First-principles data

According to RPBE ΔSCF on r²SCAN+rVV10 geometries, a surface Rh atom (bonded to 9 Rh, and to Sn of the adsorbate; level with the adsorbate-free surface's top heavy atom) beside reacted Sn(NMe2)4 (split into C6H18N3Sn (on Rh) and C2H6N (on Rh)) on bare Rh(111) (coverage 1.01 per nm²) (remark: its lab check passed, but had no case like this; other products may be lower) has a Rh 3d5/2 core-electron binding energy (CEBE) from E_F on a scale anchored to one measured line of 307.00 eV and a XPS chemical shift of Rh 3d5/2 from the substrate component of -0.22 eV.